compound  space group  system  method  remark  result
BaPt2SnSb  P2_1/m  (100)-oriented surface  RPBE  -  CO adsorption energy (RPBE) -1.057 eV
TlSe-type In0.5Ga0.5Te  -  (110)-oriented surface  RPBE  relaxed again to a volume 13% larger than its try's  CO adsorption energy (RPBE) -0.02 eV; COOH adsorption energy (RPBE) 0.69 eV; DFT-RPBE adsorption energy of CO relative to that of COOH -0.71 eV